DFT results

[r2SCAN+rVV10] BaP₁₅ in P-1, No. 2: enthalpy of formation = -0.2 eV/atom
[DFT (r2SCAN)] Pd₆Au₂B in Fm-3m, No. 225: volume per atom = 15 Å³/atom
[DFT (r2SCAN)] PaIrAl₅ in P4/mmm, No. 123: Al 3p electron count per atom (filled states) = 1.9, mean energy of the filled aluminum 3p states measured from the Fermi level = -3.32 eV
[DFT (r2SCAN)] Ti₁₀Ge₃As₃ in P-62m, No. 189 (remark: metallic, and in good metals electrons carry most of the heat): B/G = 2.14, longitudinal sound velocity v_L = 6.09 km s⁻¹, v_t = 3.27 km s⁻¹, Debye-averaged speed of sound = 3.65 km s⁻¹, Θ_D = 432 K, κ_L,min = 1.1 W/m-K